Calculated properties

CuRe [P4/mmm, tetragonal] by GGA-PBE -> formation energy per atom 0.4 eV/atom
rock-salt AlN by GGA-PBEsol -> static ε$_{r}$ 18 [measured: AlN (wurtzite, P63mc): static permittivity = 8.5 (300 K)]
InGa3P4 [R3m], +0.8% biaxial strain in the (11-20) plane by GGA-PBE -> average electron effective mass 0.10 m_e
MoS$_{2}$, free-standing 2D crystal by MS2 -> electron affinity 4.4 eV
NbBiBr$_{8}$ [C2/m, monoclinic] by LDA (remark: doubtful: it includes the strain energy of another functional's geometry) -> formation energy per atom -1.0 eV/atom
Cd$_{4}$Fe$_{6}$SbO$_{12}$ [Fmm2, orthorhombic] by PBE+U -> magnetization M 0.0 μB per atom
Zn$_{2}$HgCdS$_{4}$ [P3m1, trigonal] by GGA-PBE -> calculated band gap 0.7 eV
GeSi$_{3}$O$_{8}$ [Cmmm, orthorhombic], +0.8% biaxial strain in the (001) plane by PET-OMAD-S (machine-learned potential) -> strain energy per atom 1.444 meV/atom, avg. in-plane stress (+ = tension) 3.502 GPa
TiVP4O14 [P1], +2% biaxial strain in the (001) plane by PET-OMat-S (machine-learned potential) -> V/N 14 Å³/atom
beta-Y$_{2}$Si$_{2}$O$_{7}$, +2% uniaxial strain along [001] by HSE06@PBE -> calculated band gap 6.7 eV
AlLu$_{2}$ScO$_{6}$ [R3, rhombohedral] by GGA-PBEsol (remark: doubtful: it includes the strain energy of another functional's geometry) -> formation energy per atom -3.4 eV/atom
monoclinic ZrO$_{2}$ [P2$_{1}$/c, monoclinic] by GGA-PBEsol -> average electron effective mass 1.40 m_e